First-principles data

According to r2SCAN+rVV10, a vacuum-separated HfO2 (011) slab containing 8 cation planes and constructed from the antipolar orthorhombic structure (space group Pbca) (orientation given for a 10.0 × 5.2 × 5.0 Å bulk cell, each surface carrying 6 adsorbed H2O per 72 Å²) (remark: not checked against measurements) has a surface stress σs parallel to the 7.25 Å side of the cell (+ tensile, − compressive) of 1.66 N/m, an in-plane surface stress normal to the 7.25 Å lattice vector (positive = tensile) of -0.50 N/m and an absolute shear surface stress along the 7.25 Å lattice vector of 0.31 N/m.